formula & system & theory & remark & result \\
\hline
amorphous Si3N4 surface with 4.3 NH2 nm⁻² and 4.3 NH nm⁻² & reaction SiH2I2 → SiH2I* + I*, 1.16 nm² supercell, gas pressure 10 Pa & transition-state theory on ωB97M-V//r²SCAN+rVV10 & r2SCAN+rVV10 missed its lab check on sticking probabilities; its edge-sharing tetrahedra may be unusually reactive; one patch of a glass that a learned potential made; the adsorbed molecule has a nearly broken bond; the slab has a lower form; with estimated vibrations & base-10 logarithm of the unimolecular rate constant from the adsorbed state in s⁻¹ at 250 °C 2.2 \\
amorphous Al2O3 with 7.2 OH per 100 Å² of surface & reaction O-[C3H9Si]* + MoCp2H2 → O-MoH(C5H5)2* + [C3H9Si]H (MoCp2H2 = bis(cyclopentadienyl)dihydridomolybdenum) at a full inhibitor layer of (dimethylamino)trimethylsilane (bound by SiMe3(NMe2) + H* → SiC3H9* + C2H7N; 2.7 per nm²), less one molecule per cell,, 1.11 nm² supercell, gas pressure 10 Pa & transition-state theory on ωB97M-V//r²SCAN+rVV10 & not checked against measurements; from a constrained structure, not a true saddle; one patch of a glass that a learned potential made; the slab has a lower form; with estimated vibrations & base-10 logarithm of the unimolecular rate constant from the adsorbed state in s⁻¹ at 250 °C -22.0 \\
amorphous SiO2 with 4.1 OH per 100 Å² of surface & reaction Ru(dmbd)(CO)3 → Ru(dmbd)(CO)2* + CO (Ru(dmbd)(CO)3 = tricarbonyl(2,3-dimethylbutadiene)ruthenium) at a full inhibitor layer of butylphosphonic acid (bound by BuPO3H2 + OH* → PC4H10O3* + H2O; 3.4 per nm²), less one molecule per cell,, 1.45 nm² supercell, gas pressure 10 Pa & transition-state theory on ωB97M-V//r²SCAN+rVV10 & not checked against measurements; from a constrained structure, not a true saddle; one patch of a glass that a learned potential made; the constraint may raise the top; the slab has a lower form; the true top may be higher; with estimated vibrations & base-10 logarithm of the unimolecular rate constant from the adsorbed state in s⁻¹ at 250 °C -11.7 \\
amorphous HfO2 with 6.7 OH per 100 Å² of surface & reaction O-H* + HfCpCl3 → O-HfCl3* + CpH (HfCpCl3 = trichloro(cyclopentadienyl)hafnium) at a full inhibitor layer of (dimethylamino)trimethylsilane (bound by SiMe3(NMe2) + H* → SiC3H9* + C2H7N; 2.5 per nm²), less one molecule per cell,, 1.19 nm² supercell, gas pressure 10 Pa & transition-state theory on optB88-vdW//r²SCAN+rVV10 & not checked against measurements; one patch of a glass that a learned potential made; with estimated vibrations & base-10 logarithm of the unimolecular rate constant from the adsorbed state in s⁻¹ at 250 °C 3.6 \\
bare (110) face of molybdenum & reaction Mo(CO)6 → Mo(CO)5* + CO* at a full inhibitor layer of butanoic acid (bound by nPrCOOH → C4H7O* + O* + ½ H2; 3.9 per nm²), 1.54 nm² supercell, gas pressure 10 Pa & transition-state theory on optB88-vdW//r²SCAN+rVV10 & not checked against measurements; an unconfirmed saddle; the inhibitors move aside, over an unknown barrier; with estimated vibrations & base-10 logarithm of the unimolecular rate constant from the adsorbed state in s⁻¹ at 250 °C -8.0 \\
bare TiN(100) & reaction Ru(EtCp)(dmpd) → Ru(EtCp)* + dmpd* (Ru(EtCp)(dmpd) = (2,4-dimethylpentadienyl)(ethylcyclopentadienyl)ruthenium) at a full inhibitor layer of butanethiol (bound by BuSH → C4H9S* + ½ H2; 5.6 per nm²), 1.78 nm² cell, gas at 10 Pa & transition-state theory on optB88-vdW//r²SCAN+rVV10 & not checked against measurements; a surface atom is drawn up, over an unknown barrier; from a constrained structure, not a true saddle; its electronic state is in doubt; the inhibitors move aside, over an unknown barrier; the reference layer relaxed to a lower form; the top may be a constrained point on the way into the layer; with estimated vibrations & base-10 logarithm of the unimolecular rate constant from the adsorbed state in s⁻¹ at 250 °C -65.2 \\
bare (0001) face of cobalt & reaction CoCp2 → Co(C5H5)* + C5H5* (CoCp2 = bis(cyclopentadienyl)cobalt) at a full inhibitor layer of (dimethylamino)trimethylsilane (bound by SiMe3(NMe2) → SiC5H14N* + ½ H2; 2.0 per nm²), less one molecule per cell,, 1.47 nm² supercell, gas pressure 10 Pa & transition-state theory on rev-vdW-DF2//r²SCAN+rVV10 & not checked against measurements; from a constrained structure, not a true saddle; the inhibitors move aside, over an unknown barrier; with estimated vibrations & base-10 logarithm of the unimolecular rate constant from the adsorbed state in s⁻¹ at 250 °C 0.2 \\
bare (0001) face of ruthenium & reaction Ru(dmbd)(CO)3 → C9H9O3Ru* + H* (by C-H scission; Ru(dmbd)(CO)3 = tricarbonyl(2,3-dimethylbutadiene)ruthenium) at a full inhibitor layer of ethanol (bound by EtOH → C2H5O* + ½ H2; 5.7 per nm²), less one molecule per cell,, 1.57 nm² supercell, gas pressure 10 Pa & transition-state theory on optB88-vdW//r²SCAN+rVV10 & not checked against measurements; an unconfirmed saddle; the inhibitors move aside, over an unknown barrier; with estimated vibrations & base-10 logarithm of the unimolecular rate constant from the adsorbed state in s⁻¹ at 250 °C -2.0 \\
bare (111) face of copper & reaction SiH2(NEt2)2 → C8H21N2Si* + H* (by C-H scission; SiH2(NEt2)2 = bis(diethylamino)silane), 1.48 nm² supercell, gas pressure 10 Pa & transition-state theory on optB88-vdW//r²SCAN+rVV10 & r2SCAN+rVV10 missed its lab check on sticking probabilities; with estimated vibrations & base-10 logarithm of the unimolecular rate constant from the adsorbed state in s⁻¹ at 250 °C 4.8 \\
bare W(110) & reaction MoF6 → MoF5* + F* at a full inhibitor layer of acetic acid (bound by AcOH → C2H3O2* + ½ H2; 7.4 per nm²), 1.48 nm² cell, gas at 10 Pa & transition-state theory on optB88-vdW//r²SCAN+rVV10 & not checked against measurements; a higher saddle may lie on the way; each molecule is taken to wait as the bound ion; the adsorbed precursor is ionized, so this holds only at about one per cell; the inhibitors move aside, over an unknown barrier; with estimated vibrations & base-10 logarithm of the unimolecular rate constant from the adsorbed state in s⁻¹ at 400 °C -17.2 \\
Si(100)-(2×1), with one H on each dimer atom & reaction Si2H6 → SiH2(SiH3)* + H* (opening one of the surface's Si-Si bonds), 1.18 nm² cell, gas at 10 Pa & transition-state theory on HSE06-D3(BJ)//r²SCAN+rVV10 & r2SCAN+rVV10 missed its lab check on sticking probabilities; with estimated vibrations & base-10 logarithm of the unimolecular rate constant from the adsorbed state in s⁻¹ at 250 °C -8.6 \\